Crystal & Case & Method & Remark & Reflected Ar kinetic energy [eV] & Reflected Ar energy as a percentage of its incident energy [%] \\
\hline
hydroxylated monoclinic HfO2(-111), with 2.3 terminal OH, 2.3 bridging OH and 2.3 H2O per nm² & one impact of a neutral 25 eV Ar atom, incident along the normal, aimed at a point 0.1 Å from the highest Hf atom, on a line that passes 1.78 Å from O 1.0 Å below the top and 0.10 Å from Hf 2.1 Å below the top, slab at 0 K & r2SCAN molecular dynamics & not checked against measurements; the total energy wasn't well conserved; one trajectory, not a mean & 10.85 & 43.4 \\
clean TiN(100) surface & one impact of a neutral 25 eV Ar atom, incident along the normal, aimed at a point 0.1 Å from the middle of the widest gap between the top atoms, on a line that passes 1.40 Å from N at the top and 1.58 Å from N at the top, slab at 0 K & PBEsol molecular dynamics & not checked against measurements; one trajectory, not a mean & 4.24 & 17.0 \\